tetragonal Cu2GaAlTe4 in #121, Zn_Cu defect, 1 in 8 by SCAN+rVV10 (remark: doubtful: it includes the strain energy of another functional's geometry) -> substitution energy 0.04 eV